DFT results

MgCd2STe2 (space group P3m1); r2SCAN; heat of formation -0.83 eV atom⁻¹